DFT results

unsupported (011) thin film of polar orthorhombic HfO2 (space group Pmn21) with a thickness of 5 metal-atom layers, indexed on a 3.4 × 5.1 × 3.8 Å cell, at -1.5% biaxial strain, bare, faces named by its polarization as cut
functional: r²SCAN on r²SCAN+rVV10 geometries
remark: not checked against measurements
energy of the equally strained parent crystal relative to the unstrained bulk monoclinic (P21/c) phase: 149.4 meV per cation